Crystal  Space group  System  Theory  Remark  Result  measured
HfO2  Pca21  -  r²SCAN  doubtful: it includes the strain energy of another functional's geometry  E − E(P21/c) 20.84 meV atom⁻¹  -
NbMoSe4  -  two-dimensional (2D) nanosheet, -0.8% biaxial strain in its plane  PBE  -  work function Φ 5.44 eV  -
InAlO3  P63/mmc  at 4.5 GPa  PBEsol  -  volume per atom 10.7 Å³/atom  -
BaSrHf2O6  P4/mmm  +2.25% shear strain between [001] and [110]  GLLB-SC  -  computed bandgap 6.60 eV  -
InN  -  -  r²SCAN  doubtful: the gap is so narrow that the bands may be crossed or inverted  computed lowest direct bandgap 0.076 eV  band gap = 0.7 eV (approximate)
Heusler TiFe2Sn  Fm-3m  -  AM05  -  DOS near E_F (about ±0.2 eV) 0.279 states/eV per atom; Fermi-surface average of v_F 1.549 10⁵ m/s  -
AgIn2  I4/mmm  started as Fmmm  PBEsol  -  DOS near E_F (about ±0.2 eV) 0.435 states/eV per atom; Fermi-surface average of v_F 11.48 10⁵ m/s  -
Al4As3PO16  I-4  +1.5% uniaxial strain along [001]  PBE  -  effective mass of electrons 0.66 mₑ  -
YSc4BN6  P4mm  -  MACE-MPA-0 (machine-learned potential)  -  heat of formation -1.30 eV per atom  -
AlGa3Sb4  P3m1  -  PBE  -  unit cell dimension a 4.388 Å; length of lattice vector c 14.44 Å; density 4.988 g/cm^3; mean nearest-neighbor separation 2.691 Å; minimum distance from Ga to its nearest neighbors 2.691 Å; distance from Ga to its farthest first-shell neighbor 2.701 Å  -
L12 AuCu3  Pm-3m  -  MACE-MPA-0 (machine-learned potential)  -  minimum optical phonon frequency ω_min at the Γ point (imaginary modes negative) 109.8 cm^-1  -
CdSnO3  C2/m  -1% biaxial strain in the (010) plane  PBE  -  computed bandgap 0.37 eV  unstrained CdSnO3 (perovskite): band gap = 3.0 eV
BaSnF6  R-3  -0.75% biaxial strain in the (0001) plane  PBE  -  effective mass of electrons 0.64 mₑ  -
NaMgAlS3  C2/c  -  MACE-MPA-0 (machine-learned potential)  without LO-TO splitting  ω_max(Γ) 522 cm^-1  -
WMoC2  Pmm2  +1.6% uniaxial strain along [010]  PW91  -  DOS near E_F (about ±0.2 eV) 0.188 states/eV per atom; Fermi-surface average of v_F 4.814 10⁵ m/s  -
Hg5S3Te2  R3m  -  PBEsol+D3  doubtful: it includes the strain energy of another functional's geometry  heat of formation -0.14 eV per atom  -
CuNbO2S  Cc  -  PBE  doubtful: the gap is so narrow that the bands may be inverted  effective mass of electrons 0.85 mₑ  -
TiNbO4  Pmma  -  MACE-MPA-0 (machine-learned potential)  -  heat of formation -2.86 eV per atom  -
LaFeO3  R-3c  at 3 GPa  PBEsol  -  unit cell dimension a 5.409 Å; length of lattice vector c 13.02 Å; density 7.332 g/cm^3; mean nearest-neighbor separation 2.024 Å; average Fe-site bond length (6 nearest neighbors) 1.919 Å  LaFeO3 (orthorhombic perovskite, Pbnm, Pnma) at ambient pressure: density = 6.705 g/cm³ (powder, XRD Rietveld refinement)
WNb6  Fmmm  on the lattice of WMo6  PBEsol  -  computed bandgap 0.00 eV  -
Ga4PAs3  Cm  -  LAK  -  harmonic mean of the directional hole effective masses 0.187 mₑ  -
Al2BAs3  P3m1  -  CHGNet 0.3.0 (machine-learned potential)  -  Hill shear modulus 12.16 GPa; Hill-averaged Young's modulus 34.27 GPa; elastic constant C11 74.79 GPa; elastic constant C12 51.90 GPa; elastic constant C13 54.46 GPa; elastic constant C33 109.7 GPa  -
Ca4AlGa3Si4H4  P3m1  -  HSE06  -  computed lowest direct bandgap 1.471 eV  -
In2GaSb3  Imm2  -  PET-OMat-S (machine-learned potential)  -  Hill shear modulus 19.37 GPa; Hill-averaged Young's modulus 49.59 GPa; Poisson's ratio (Hill) 0.280; empirically estimated Vickers hardness 2.924 GPa; isotropic aggregate V_P 3.437 km s⁻¹; transverse sound velocity v_t of the polycrystalline aggregate 1.899 km s⁻¹  -